Simulation summary

Formula	Space group	Case	Theory	Remark	Electron affinity (EA) [eV]
Pb2SSe	P4/nmm	(100) surface plane, 13.0 Å thick layer	HSE03	-	3.39
Li2CaBr4	C2/m	(110) surface plane, 12.1 Å thick layer	HSE06 hybrid DFT	-	2.18
NpSeO5	P21/m	two-dimensional crystal, 2-layer stack	HISS	doubtful: the result may owe much to the strain of another method's geometry	4.13
CaScAuTe3	P21/m	(110) surface, 10.9 Å film	HISS	-	3.46